Task: estimate the DFT-r2SCAN result for Ni4SnSiO8 (F-43m) (at 8 GPa).
Answer: net magnetic moment 0.57 μB/atom

Task: estimate the DFT-PBEsol result for rhombohedral FeNi5Te6 (No. 148).
Answer: net magnetic moment 0.05 μB/atom

Task: estimate the rVV10 result for hexagonal VTe2 (No. 186).
Answer: net magnetic moment 0.39 μB/atom

Task: estimate the DFT-HSE06 result for cubic ZrCo4Cu (No. 216).
Answer: net magnetic moment 1.07 μB/atom